DFT results

crystal; space group; system; method; remark; result
niobium tungsten molybdenum sulfide (NbW₂MoS₈); P3m1, No. 156; neutral S-site vacancy (VS) (site 3 of 8), simulation box of 36 atoms; GFN1-xTB (tight binding); -; density of states within about 0.4 eV of the Fermi level 0.283 states/eV per atom
NaLiGe2Si2N6; Cm; -; PET-OMAD-S (machine-learned potential); -; bulk modulus 150 GPa
indium gallium aluminum nitride (InGaAlN₃); P3m1, No. 156; (112̄0) surface, 8.1 Å thick film; GGA-PBEsol; -; "mean distance to the nearest neighbour 1.911 Å; distance between the film's outermost nuclei 7.068 Å; shortest distance between two atoms 1.808 Å"
iron selenide (FeSe); P4/nmm, No. 129; nanosheet, 3L; rev-vdW-DF2; doubtful; "mean distance to the nearest neighbour 2.299 Å; height between the outermost atoms 13.81 Å; mean spacing of the layers 5.501 Å"
TiSiC2; R3m; Zr substituting for Ti, 1 in 7; LDA; -; "computed widest gap near the Fermi level 1.150 eV; computed gap between filled and empty levels 1.150 eV"
Ti₄TeS₃; P6̄m2, No. 187; -; GGA-PBE; -; "lattice constant a 3.359 Å; lattice constant c 13.41 Å"
BiSbSe₂Te; -; I atom occupying a Te lattice site (ITe) in a sheet, 1-in-7 replacement; r²SCAN; -; "computed widest gap near the Fermi level 1.060 eV; computed gap between filled and empty levels 0.000 eV"
(001) B1 InN surface; -; 9.3 Å thick film; GGA-PBEsol; -; surface energy 0.93 J/m2